{"compound": "the reaction CNH* → NH* + C* on Si-terminated hexagonal MoSi2(10-11)", "method": "harmonic transition-state theory on r²SCAN+rVV10//rev-vdW-DF2", "remark": "the same calculation in rev-vdW-DF2 missed its lab check on barriers", "base-10 logarithm of the forward reaction rate constant in s⁻¹ at 200 °C": -2.4, "base-10 logarithm of the forward reaction rate constant in s⁻¹ at 300 °C": 0.4, "base-10 logarithm of the forward reaction rate constant in s⁻¹ at 400 °C": 2.3, "log₁₀(k_−1/s⁻¹), reverse step, per site with θ = 1 for each reacting adsorbate, T = 300 °C": -5.5}